Simulation summary

According to HISS, a regular near-interfacial C-C bond in SiO2-on-4H-SiC model 4 (polar basal planes) (1.1 Å into the 4H-SiC from interface 1, the Si face, (0001), of 4H-SiC against SiO2, at a site bonded to 1 C + 3 Si) (remark: one site in one model; a metastable level in HSE06; the defect moves or rebonds away from this site; the same calculation in HSE06 missed its lab check) has a +2/+1 CTL referenced to the 4H-SiC VBM of 1.22 eV.